Calculated properties

Cu4AlGa3O8 (copper aluminum gallium oxide) (space group P-3m1) by PBE → V/N 11.1 Å3/atom
Si8Ge7C (space group F-43m), (001)-plane biaxial strain: +2% by PBEsol (remark: doubtful) → strain energy 6.917 meV per atom